Computed values

At the ωB97X-D3(BJ) level, gaseous AlCl2(NSi2H6)⁻ (doublet, anion of: dichloro(disilylamido)aluminium) shows a maximum Hirshfeld N_α − N_β on one Cl atom of 0.08 and a Hirshfeld spin population on the disilylamido ligand of 0.11.
At the ωB97X-D3(BJ) level, gaseous WCl4(NH2) (name: amidotetrachlorotungsten) shows a maximum Hirshfeld N_α − N_β on one Cl atom of 0.08 and a Hirshfeld N_α − N_β for the amido ligand of 0.03.
At the ωB97X-D3(BJ) level, gaseous MoCl5(SH)⁻ (doublet, anion of: pentachloro(sulfanyl)molybdenum) shows a maximum Hirshfeld N_α − N_β on one Cl atom of 0.07 and a Hirshfeld spin population on the sulfanyl ligand of -0.05.
According to ωB97X-D3(BJ), gaseous YCl3(NH3)⁺ (doublet, cation of: amminetrichloroyttrium) has a maximum Hirshfeld N_α − N_β on one Cl atom of 0.50 and a Hirshfeld ρ_spin(NH3) of 0.00.
According to ωB97X-D3(BJ), gaseous TaCl4(NH2)⁻ (doublet, anion of: amidotetrachlorotantalum) has a maximum Hirshfeld N_α − N_β on one Cl atom of 0.06 and a Hirshfeld N_α − N_β for the amido ligand of 0.05.
According to ωB97X-D3(BJ), gaseous VCl3(NHMe)⁻ (triplet, anion of: trichloro(methylamido)vanadium) has a maximum Hirshfeld N_α − N_β on one Cl atom of 0.07 and a Hirshfeld spin population on the methylamido ligand of 0.02.
According to ωB97X-D3(BJ), gaseous MoCl4(PMe3)⁺ (doublet, cation of: tetrachloro(trimethylphosphine)molybdenum) has a maximum Hirshfeld N_α − N_β on one Cl atom of 0.08 and a Hirshfeld α − β electron population of the P(CH₃)₃ ligand of -0.01.
According to ωB97X-D3(BJ), gaseous IrCl3(OH)⁻ (triplet, anion of: trichloro(hydroxo)iridium) has a maximum Hirshfeld N_α − N_β on one Cl atom of 0.12 and a Hirshfeld spin on the coordinated OH group of 0.19.
At the ωB97X-D3(BJ) level, gaseous MoCl5(NHMe)⁻ (doublet, anion of: pentachloro(methylamido)molybdenum) shows a maximum Hirshfeld N_α − N_β on one Cl atom of 0.07 and a Hirshfeld spin population on the methylamido ligand of -0.08.
According to ωB97X-D3(BJ), gaseous ZrCl3(NCO)⁺ (doublet, cation of: trichloro(isocyanato)zirconium) has a maximum Hirshfeld N_α − N_β on one Cl atom of 0.04 and a Hirshfeld spin population on the isocyanato ligand of 0.94.
According to ωB97X-D3(BJ), gaseous TaCl5(thf)⁻ (doublet, anion of: pentachloro(tetrahydrofuran)tantalum) has a maximum Hirshfeld N_α − N_β on one Cl atom of 0.07 and a Hirshfeld spin population on the tetrahydrofuran ligand of 0.03.
According to ωB97X-D3(BJ), gaseous MoCl4(NH2)⁻ (triplet, anion of: amidotetrachloromolybdenum) has a maximum Hirshfeld N_α − N_β on one Cl atom of 0.10 and a Hirshfeld N_α − N_β for the amido ligand of 0.01.
According to ωB97X-D3(BJ), gaseous ZrCl3(O2CH)⁺ (doublet, cation of: trichloro(formato)zirconium) has a maximum Hirshfeld N_α − N_β on one Cl atom of 0.50 and a Hirshfeld spin population on the formato ligand of 0.00.
At the ωB97X-D3(BJ) level, gaseous LaCl3(OH2)⁻ (doublet, anion of: aquatrichlorolanthanum) shows a maximum Hirshfeld N_α − N_β on one Cl atom of 0.02 and a Hirshfeld spin population on the aqua ligand of 0.01.
According to ωB97X-D3(BJ), gaseous TaCl4(NEtMe)⁻ (doublet, anion of: tetrachloro(ethylmethylamido)tantalum) has a maximum Hirshfeld N_α − N_β on one Cl atom of 0.06 and a Hirshfeld spin population on the NEtMe ligand of 0.07.
At the ωB97X-D3(BJ) level, gaseous HfCl3(StBu)⁺ (doublet, cation of: (tert-butanethiolato)trichlorohafnium) shows a maximum Hirshfeld N_α − N_β on one Cl atom of 0.01 and a Hirshfeld spin population on the tert-butanethiolato ligand of 0.94.